DFT results

## M-phase (P21/c) HfO2 (001) film with 6 layers of metal ions and vacuum on both sides, 2×1 cell, bare, 2 In on Hf sites and 1 O vacancy per 53 Å² cell, dopants in the outermost cation layer
r2SCAN on r2SCAN+rVV10 geometries results
remark: not checked against measurements
solution energy (taking up bixbyite In2O3 and giving off monoclinic HfO2): 0.033 eV per In
change on doping in the vacuum-level step (face near the dopants minus far face): -0.08 eV